Calculated properties

| compound | symmetry | system | theory | remark | result |
|---|---|---|---|---|---|
| layered hexagonal GaN co-doped with 8.33 cat% Ca and 8.33 cat% Ge, held flat | - | stress-free, one quasi-random Ga40Ca4Ge4N48 cell | r2SCAN+rVV10 | - | effective coordination number of Ga 3.8; mean bond length of Ga 1.966 Å; effective coordination number of Ca 4.6; mean bond length of Ca 2.246 Å; effective coordination number of Ge 4.4; mean bond length of Ge 1.948 Å |
| interstitial H in amorphous In-Ga-Zn oxide (In:Ga:Zn = 2:1:3) | - | 162-atom sample no. 5 | HISS + transition-state theory with r2SCAN prefactors | a learned potential made the glass; the activation energy is too high, to judge by measurements; the highest saddle's energy is only estimated | activation energy of the defect's diffusivity (charge +1, 100 to 400 °C) 1.58 eV; log10 of the diffusivity's Arrhenius prefactor in cm²/s (charge +1, 100 to 400 °C) -1.0 |
| freestanding ZrO<sub>2</sub> membrane with (001) faces and 6 cation layers, derived from the tetragonal P42/nmc polymorph | - | indexed on a 3.6 × 3.6 × 5.2 Å cell, with 2 HCl taken up on each face per 26 Å² cell | one-shot HSE06 on r2SCAN+rVV10 orbitals and geometries | not checked against measurements; sensitive to the arrangement of H; the k-mesh can miss a band edge | ionisation energy (mean of both faces) 8.78 eV; electron affinity (mean of both faces) 4.05 eV; calculated band gap (counting any surface states) 4.73 eV |
| amorphous InGaZnO<sub>4</sub> with a low mass density of 4.75 g cm⁻³ | - | Zn atom (bonded to 4 O; 3.90 Å from the defect) at interstitial H (charge -1; as a hydroxyl; nearest metals Ga at 2.5 Å, Zn at 2.7 Å, In at 2.8 Å, In at 3.1 Å and In at 3.1 Å) | LAK on r2SCAN geometries | such values missed their lab check; a learned potential made the glass; metals trap two of the electrons, and in HSE06 such forms are almost never as stable as charge +1; includes a lasting rearrangement of the glass | quadrupole coupling C_Q of ⁶⁷Zn 41.8 MHz |
| CH<sub>2</sub>NCH* dissociation to CH<sub>2</sub>NC* and H* on the Mo/N termination of β-Mo<sub>2</sub>N(001) | - | - | rev-vdW-DF2 | not checked against measurements; the program warned about an electronic state | reaction energy (each species adsorbed separately) 0.14 eV |
| initially bare rutile SnO<sub>2</sub>(110) surface at HCl coverage of 2.3 nm⁻² | - | reaction HCl(g) → HCl(surface, split or whole), 1.29 nm² cell | rev-vdW-DF2//r2SCAN+rVV10 | not checked against measurements; sensitive to the slab's thickness | mean reaction energy (from zero up to this coverage) -2.11 eV; mean reaction energy (from 1.6 per nm² up to this coverage) -2.03 eV |
| RuAl (ruthenium monoaluminide) | No. 221 | 0.2 at.% excess Al | PBEsol + dilute-defect thermodynamics | the same calculation in r2SCAN missed its lab check on diffusion in compounds; uses lower magnetic states in which it wasn't relaxed | effective activation energy at 300 °C of diffusion by the Al vacancy, formation plus migration 5.88 eV; effective activation energy at 300 °C of diffusion by the Ru vacancy, formation plus migration 3.23 eV; effective activation energy at 300 °C of diffusion by the Al antisite-vacancy pair, formation plus migration 3.29 eV; effective activation energy at 300 °C of diffusion by the Ru antisite-vacancy pair, formation plus migration 7.46 eV; effective activation energy at 300 °C of diffusion by the Ru interstitial, formation plus migration 6.17 eV |
| L12 ScGa<sub>3</sub> | No. 221 | r2SCAN structure | PBEsol + Boltzmann transport with a constant mean free path | not checked against measurements | transverse orbital magnetoresistance Δρ/ρ (averaged over three axes, with field times mean free path at 100 T nm) 1.3 %; transverse orbital magnetoresistance Δρ/ρ (averaged over three axes, with field times mean free path at 1000 T nm) 32 %; longitudinal orbital magnetoresistance Δρ/ρ (averaged over three axes, with field times mean free path at 100 T nm) 1.0 %; longitudinal orbital magnetoresistance Δρ/ρ (averaged over three axes, with field times mean free path at 1000 T nm) 20 % |
| the gas-phase protolysis SiCl4 + CH3OH → SiCl3OCH3 + HCl | - | - | PW6B95-D3(BJ)//ωB97X-D3(BJ) | - | reaction enthalpy at 298 K -27.7 kJ/mol |
| NbF<sub>4</sub>(CO)⁻ formation by electron attachment to gas-phase NbF<sub>5</sub>(CO) with loss of a neutral fluorine atom | - | - | PBE0-D3(BJ)//ωB97X-D3(BJ) | not checked against measurements | thermochemical threshold energy at 0 K 2.73 eV |
| Si0.5Ge0.5(100)-(2×1), with one H on each dimer atom | - | band of the Si-H stretch of SiH bonded to two Ge and Si (mixed with the Si-H stretch of SiH bonded to Ge and two Si; 2 modes per cell), 1.2 nm² cell | rev-vdW-DF2 | one random arrangement of the alloy | mean length of the stretching bonds 1.505 Å |
| gas-phase ion-pair formation e⁻ + Ir(Me-amd)(CO) → Ir(CO)⁺ + Me-amd⁻ + e⁻ | - | Me-amd: N,N'-dimethylacetamidinato | r2SCAN-D4//ωB97X-D3(BJ) | not checked against measurements | thermochemical threshold energy at 0 K 10.65 eV |
| aqueous cleavage of the B-O bond of [B(OH)F2-OSiH3]⁻ (a cluster model of borosilicate glass) by water | - | 3 further explicit waters, in pure water, dissociative path | DLPNO-CCSD(T)/CBS//B3LYP-D4 plus ωB97M-V/SMD solvation | this method missed its lab check; the change with temperature is unreliable; rough, as its top isn't a saddle | log10 of the Eyring rate per bond in s⁻¹ (80 °C, in pure water) -4.6; log10 of the Eyring rate per bond in s⁻¹ (160 °C, in pure water) -2.8 |
| Ce-doped antipolar orthorhombic ZrO<sub>2</sub> (Pbca, 12.5% cation substitution, dopants filling neighboring cation planes one after another, planes normal to the polar-phase b axis) | - | stress-free, Zr28Ce4O64 cell | r2SCAN+rVV10 | - | volume per cation site 34.60 Å³ |
| hydrogenated amorphous silicon carbonitride (SiCN:H) with 39% H (modelled as Si36N22C28H54) | - | reaction Si-CH3 + H2S → Si-SH + CH4 of one molecule with one Si-CH3 bond, at one 1.85 Å bond picked as typical, with the attacked Si bonded to 1 H, 2 N and 1 C, and the leaving C to 3 H and 1 Si at angles of 110°, 111° and 111° to the bond, in the product | r2SCAN+rVV10 | the glass is a bond-switching model | Bader charge of the attacked Si 2.89 e; Bader charge of the molecule's S -0.72 e |
| Mn + Ru system (two neutral atoms in free space) | - | lowest electronic state found, head-on collision, by centre-of-mass energy | scalar-relativistic r2SCAN | not checked against measurements | distance of closest approach (at 1 eV) 1.644 Å; distance of closest approach (at 3 eV) 1.546 Å; distance of closest approach (at 10 eV) 1.393 Å; distance of closest approach (at 30 eV) 1.218 Å; distance of closest approach (at 100 eV) 1.001 Å; distance of closest approach (at 300 eV) 0.798 Å |
| the gas-phase dissociative electron attachment e⁻ + Hf(iPr)(OMe)3 → Hf(iPr)(OMe)2 + OCH3⁻ | - | - | ωB97M-V//ωB97X-D3(BJ) | not checked against measurements | thermochemical threshold energy at 0 K 3.94 eV |
| B-doped 3C-SiC (F-43m, 7.6×10²⁰ cm⁻³, 1.56% of C sites substituted) | - | periodic array of neutral dopants, at the undoped r2SCAN lattice, site symmetry -43m | r2SCAN meta-GGA | not checked against measurements | mean nearest-neighbor distance of B 1.932 Å; displacement of B from the lattice site 0.00 Å; magnetic moment per dopant 0.88 μB; mean nearest-neighbor distance of the replaced atom in the undoped host 1.887 Å |
| CdTe | F-43m | cleavage on the (111) plane, cut between atomic planes 2.84 Å apart, with Cd outermost on one side and Te on the other | r2SCAN meta-GGA | not checked against measurements; may depend on the slab's thickness | relaxed work of separation (both faces together, in the 1×1 cell) 1.44 J/m²; rigid work of separation (both faces together, unrelaxed) 1.60 J/m²; rigid work of separation per broken bond 1.86 eV |
| RbIn<sub>4</sub> | No. 139 | r2SCAN structure | PBEsol + Boltzmann transport with a constant mean free path | the same calculation in r2SCAN missed its lab check; so anisotropic that a polycrystal's value can lie far from the mean | apparent carrier density from the size of the mean Hall coefficient at 295 K 1.87 ×10²² cm⁻³; Hall mobility at 295 K per nm of mean free path 1.61 cm²/(V s) |
| α-quartz silicon(IV) oxide | - | Cr on the Si site, charge +1, spin 1/2, about C2 symmetry, nucleus: O with 2 Si at 1.60 to 1.62 Å, 3.54 Å from the atom with the most spin, mean of 2 alike | DD-PBE0 on HSE06 geometries | - | isotropic ¹⁷O hyperfine coupling a -0.99 MHz; axial ¹⁷O hyperfine coupling b (A∥ = a + 2b) -0.41 MHz; quadrupole coupling eQVzz/h of ¹⁷O -5.45 MHz; net spin on the atom (in its Voronoi cell) 0.001 electrons |
| Ge-doped tetragonal Hf<sub>0.5</sub>Zr<sub>0.5</sub>O<sub>2</sub> (P42/nmc) with 3.12% of the cation sites substituted | - | stress-free, one quasi-random Zr16Hf15GeO64 cell | DFT (PBEsol) | not checked against measurements | mean optical permittivity 5.37 |
| amorphous Ga2O3 | - | Ga atom (bonded to 4 O; 3.47 Å from the defect) at an O vacancy (charge +2; the missing O was bonded to 2 Ga; nearest metals Ga at 2.4 Å, Ga at 2.7 Å, Ga at 3.0 Å, Ga at 3.3 Å and Ga at 3.5 Å) | r2SCAN meta-GGA | not checked against measurements; a learned potential made the glass; without the cell's charged background, about 0.2 eV higher per unit of positive charge; with the core hole its sign may differ | initial-state Ga 1s binding-energy shift (relative to its element's mean in the defect-free film) -0.26 eV; initial-state Ga 1s binding-energy shift (relative to the same atom without the defect) 0.10 eV |
| F_i in a-In-Zn-O (In:Zn = 1:5) | - | at a site where it rests at charge -1 as a fluoride ion, with F bonded to Zn at 2.07 Å, Zn at 2.10 Å, Zn at 2.31 Å, Fermi level at the conduction band minimum, against ½F2 | HISS | a learned potential made the glass; not checked against measurements; one site in one model | formation energy (charge -1) -3.12 eV |
| initially bare bixbyite In2O3(111), after replacing 5.1 O per nm² by 2 F each | - | reaction O(surface) + F2(g) → 2 F(surface) + 1/2 O2(g), 1.78 nm² cell | rev-vdW-DF2//r2SCAN+rVV10 | not checked against measurements; a rebuilt layer, which a real surface needn't reach | mean reaction energy (from zero up to this coverage) -4.39 eV |
| oxygen-vacancy–fluorine complex near the interface of an amorphous HfO<sub>2</sub> film on amorphous In<sub>3</sub>GaZn<sub>2</sub>O<sub>8</sub> | - | 0.0 Å into the amorphous HfO2 from interface 2 | HSE06 hybrid DFT | one site in one model | net spin moment (charge state +1) 0.00 μB; length of the F atom's shortest bond, to In (charge state +1) 2.2 Å; intrinsic atomic orbital (IAO) charge of the F atom (charge state +1) -0.53 e |
| AlH(CH<sub>3</sub>)Cl on the mixed aluminum/cobalt-terminated CoAl (110) surface | - | - | rev-vdW-DF2 | some starts fell apart, so it may be short-lived | Al-Cl bond length within the adsorbate 2.29 Å; Al-H bond length within the adsorbate 1.97 Å |
| W(110) (clean surface) | - | surface W atom (bonded to H and 10 W; level with the adsorbate-free surface's top heavy atom; one of 2 alike) beside reacted HBr (split into Br (on W) and H (on W)), coverage 0.88 per nm² | r2SCAN on r2SCAN+rVV10 geometries | other products may be lower | Bader charge of W (ground state) 0.14 e; Bader charge of W (with the core hole, counting its charge) -0.45 e; range of the initial-state W 4f7/2 shifts over the like atoms (highest less lowest) 0.06 eV |
| non-crystalline In–Ga–Zn oxide with [In]:[Ga]:[Zn] = 5:1:6 | - | O atom (bonded to 2 In, 1 Ga and 1 Zn; 2.59 Å from the defect) at an O vacancy (charge 0; the missing O was bonded to 1 In, 1 Ga and 2 Zn; nearest metals Ga at 1.7 Å, In at 1.8 Å, Zn at 1.9 Å, Zn at 2.8 Å and Zn at 2.9 Å) | HSE06 on r2SCAN geometries | such values missed their lab check; a learned potential made the glass | quadrupole coupling C_Q of ¹⁷O -1.98 MHz |
| the reaction SiH(CH3)2* → SiHCH3* + CH3* on Ru(0001) | - | - | optB88-vdW//rev-vdW-DF2 | the same calculation in rev-vdW-DF2 missed its lab check | activation barrier from the adsorbed reactant 0.42 eV |
| Ti<sub>2</sub>InC | No. 194 | averaged over orientations, single crystal with fully diffuse surfaces | r2SCAN + a Boltzmann size-effect model | not checked against measurements; its bulk resistivity comes from a calculation that missed its lab check | thin-film resistivity at 295 K (5 nm thick) 56.5 μΩ cm; thin-film resistivity at 295 K (10 nm thick) 39.2 μΩ cm; thin-film resistivity at 295 K (20 nm thick) 29.7 μΩ cm; thin-film resistivity at 295 K (50 nm thick) 23.7 μΩ cm |
| gas-phase reaction IrCp(CO)2 + NH3 → Ir(NH2)(CO)2 + CpH | - | - | r2SCAN-D4//PBE0-D3(BJ) | not checked against measurements | reaction enthalpy at 298 K 139.1 kJ/mol |